According to PET-OMat-S (machine-learned potential), Al₆NAs₅ (P3m1) has a mean atomic volume of 21.3 Å³/atom.
At the PBE+D3(BJ) level, WPtS₄ (P6̄m2) (under biaxial strain of +1% in the (0001) plane) shows a density of states within about 0.2 eV of the Fermi energy of 0.497 states/eV per atom, a strain energy of 1.925 meV atom⁻¹ and a mean in-plane normal stress in the tension-positive convention of 1.862 GPa.